Computed values

| Crystal | System | Method | Remark | Result |
|---|---|---|---|---|
| bare AlN(10-10) | Al atom (in C4H10AlO; bonded to O and C, and to 2 N of the surface) of reacted AlMe2(OiPr) (split into C4H10AlO (on Al and N) and CH3 (on Al)), coverage 0.59 per nm² | HSE06 ΔSCF on r²SCAN+rVV10 geometries | its lab check passed, but had no case like this; other products may be lower | XPS chemical shift of Al 2p3/2 from the substrate component 1.47 eV |
| hydroxylated α-Al<sub>2</sub>O<sub>3</sub> (0001) facet with bridge-bonded OH at a surface concentration of 15.3/nm² | Al atom (in C6H14AlO2; bonded to 2 O, and to 3 O of the surface) of the adsorbed product of the step O-H* + Al(OiPr)3 → O-Al(OiPr)2* + iPrOH, at a coverage of 0.73/nm² | PBEsol ΔSCF on r²SCAN+rVV10 geometries | not checked against measurements; the product may have lower forms | core-level Al 2p3/2 binding-energy shift (relative to Al bonded to 3 O in gaseous Al(OiPr)3) -2.02 eV |